{"compound": "FeBeSi", "space_group": "I4mm, No. 107", "system": "57Fe Mössbauer spectroscopy", "method": "DFT-r2SCAN", "Fe isomer shift δ (vs. α-Fe) [mm/s]": 0.10, "QS(Fe) [mm/s]": -1.40, "electric field gradient V_zz at Fe [×10²¹ V/m²]": -8.42, "Fe-site field-gradient asymmetry parameter": 0.00}